DFT results

Formula & Space group & System & Functional & Formation energy from the elements [eV/atom] & observed \\
\hline
CuPt-ordered GaAs$_{0.5}$P$_{0.5}$ & - & - & r²SCAN & -0.48 & - \\
orthorhombic HgCd$_2$ZnSb$_4$ & I2$_1$2$_1$2$_1$, orthorhombic & - & HSE06 & -0.01 & - \\
monoclinic Y$_5$Ga$_2$Pb$_{13}$ & P2/m, monoclinic & - & r²SCAN & -0.37 & - \\
D03 Fe$_3$Co & Fm$\bar{3}$m, cubic & - & r²SCAN & -0.11 & - \\
Cs8AuIn8Ga3 & R-3c & - & r²SCAN & -0.29 & - \\
orthorhombic Al$_5$Ge$_3$ & Cmcm, orthorhombic & - & r²SCAN & 0.09 & - \\
orthorhombic RhSbSe & Pbca, orthorhombic & - & r²SCAN & -0.63 & - \\
orthorhombic Dy$_2$FeB$_6$ & Pmma, orthorhombic & - & r²SCAN & -0.59 & - \\
trigonal As$_2$Te & P$\bar{3}$m1, trigonal & - & rev-vdW-DF2 & 0.10 & - \\
cubic AcMg$_2$In & Fm$\bar{3}$m, cubic & - & PBEsol & -0.15 & - \\
monoclinic GeSiB$_2$As$_4$O$_{13}$ & P2$_1$, monoclinic & - & HSE06 & -1.79 & - \\
orthorhombic Na$_3$Cu$_3$SeS$_2$ & Cmcm, orthorhombic & - & r2SCAN+rVV10 & -0.76 & - \\
cubic Ba$_2$HgSbO$_6$ & Fm$\bar{3}$m, cubic & - & r2SCAN+rVV10 & -1.97 & - \\
orthorhombic PtSi$_2$ & Cmce, orthorhombic & non-spin-polarized & r²SCAN & -0.40 & - \\
L12 ZrPt3 & Pm-3m & - & r2SCAN+rVV10 & -1.10 & ZrPt3 (P63/mmc): formation enthalpy = -552 kJ/mol (298 K) \\
Ag2HgSnS4 & I-42m & - & r2SCAN+rVV10 & -0.29 & - \\